{"formula": "Sn_ad on free-standing ML 2H-MoSe2", "xc": "HSE", "remark": "not checked against measurements", "formation energy when neutral (from α-Sn) [eV]": 2.43}
{"formula": "P-doped puckered GeSe monolayer, P on the Se sublattice, free-standing", "xc": "rev-vdW-DF2", "remark": "a carrier spreads over the cell; a lower bound, as the guest's own compounds aren't counted; not checked against measurements", "formation energy when neutral (Ge-rich, with P from black P) [eV]": 0.92, "formation energy when neutral (Se-rich, with P from black P) [eV]": 1.22}